* aluminum nitride, (C_N + Ti_Al) complex, charge +1, spin 1/2, about C3v symmetry, nucleus: Al with 4 N at 1.89 to 1.90 Å, 2.97 Å from the atom with the most spin: DD-PBE0 on HSE06 geometries e²qQ/h of ²⁷Al 1.43 MHz, spin-up minus spin-down electron count in the atom's Voronoi cell -0.002 electrons
* α-Al2O3 (space group R-3c), interstitial Ta, charge 0, spin 1/2, about C1 symmetry, nucleus: Al with 5 O at 1.78 to 2.06 Å, 2.31 Å from the atom with the most spin: PBEsol on HSE06 geometries e²qQ/h of ²⁷Al -12.0 MHz, spin-up minus spin-down electron count in the atom's Voronoi cell 0.014 electrons